α-cristobalite SiO2(101) with 4.9 single silanols per nm², gain peak (mostly the O-H stretch of weakly hydrogen-bonded OH bonded to Si; the lower in wavenumber of 2 such) in the infrared difference spectrum (after less before, reacting groups only, field normal to the surface, 20 cm-1 line width) of the step Sn-O-H* + HfCl4 → Sn-O-HfCl3* + HCl (earlier: SnCl4 binds at O-H and loses Cl as HCl, then H2O replaces the grafted group's Cl with OH, releasing HCl (three times)), 1.6 nm² cell
functional: r2SCAN+rVV10
remark: such values missed their lab check in r2SCAN+rVV10; the product may have lower forms
harmonic frequency ω: 3699 cm^-1

amorphous InGaZnO4 surface with 6.9 OH groups per nm², band of the Zr-O stretch of OH bonded to In and Zr (one mode per cell) at the reacting site before the step O-ZrCl3* + H2O → O-ZrCl2(OH)* + HCl (earlier: ZrCl4 binds at O-H and loses Cl as HCl), 1.2 nm² cell
functional: rev-vdW-DF2
remark: such values missed their lab check in r2SCAN+rVV10; one small patch, and a learned potential made the glass; other bonds also changed, which the equation doesn't show; less sure, as it couples to atoms that were held
harmonic frequency ω: 573 cm^-1

θ-aluminium oxide, vacancy–H complex (V_{Al}–H_{i}), charge 0, C1 symmetry, local vibrational mode: the only one, mainly a stretch of O-H
functional: r2SCAN meta-GGA
harmonic frequency ω: 3710 cm^-1
harmonic wavenumber with deuterium substituted for the hydrogen atom of the defect: 2700 cm^-1
harmonic frequency ω with an O atom 0.97 Å away from the defect's H labeled as ¹⁸O instead of ¹⁶O: 3698 cm^-1

β-Si3N4(0001) with NH2 and NH coverages of 6.0 and 6.0 nm⁻², gain peak (mostly the bend of NH bonded to two Si; the lower in wavenumber of 2 such) in the infrared difference spectrum (after less before, reacting groups only, field normal to the surface, 20 cm-1 line width) of the step N-H* + B2H6 → N-B2H5* + H2, 1.5 nm² cell
functional: r2SCAN+rVV10
remark: such values missed their lab check in r2SCAN+rVV10; the product may have lower forms
harmonic frequency ω: 1149 cm^-1